Calculated properties

Measurements on CsSnI3 (Pm-3m) find a = 6.219 Å (α, cubic perovskite, high-temperature phase, stable above 426 K). When cubic perovskite CsSnI3 is calculated with PBEsol, the density is 4.498 g/cm³, the mean distance to the nearest neighbour is 3.334 Å, the lattice constant a is 6.157 Å and the mean distance from the Sn site to its 6 nearest neighbours is 3.079 Å.